Simulation summary

## PtBiSb in P213, neutral Pt-on-Bi antisite, 24-atom cell, from the pure elements
DFT (r2SCAN) results
defect formation enthalpy ΔHf: 1.38 eV

## intermetallic La4Zn2In in R-3m, neutral antisite In on the La sublattice (InLa) (10-fold site), 28-atom host supercell
DFT (r2SCAN) results
density of states within about 0.4 eV of the Fermi energy: 0.927 states/eV per atom

## HfP2O6F2 in P-3m1, 2D form, 1 ML
HSE06+D3 results
computed smallest valence-to-conduction band gap at the same k-point: 6.813 eV

## lithium orthogermanate (Li4GeO4) in Cmcm
MACE-MPA-0 (machine-learned potential) results
formation energy: -2.11 eV per atom